compound; symmetry; method; 365 nm k value of the film; n_film(365 nm)
Ca2Pd6As3; P-62m; r2SCAN, with independent particles; 2.36; 1.54
Pr3BiTe2; Cmmm; r2SCAN, with independent particles; 1.39; 2.76